DFT results

crystal  space group  system  theory  remark  result
Ca2AsI  R-3m  -  PBEsol  -  bulk modulus 34 GPa
half-Heusler ZrCoBi  -  -  r2SCAN  -  calculated band gap 1.13 eV
TaMoN  P3m1  in the HfMoN lattice  PBEsol  -  mean distance to the nearest neighbour 2.152 Å; mean distance from the Ta site to its 3 nearest neighbours 2.165 Å
KAuF6  R-3m  -  PBEsol  without LO-TO splitting  highest zone-center phonon frequency 620 cm⁻¹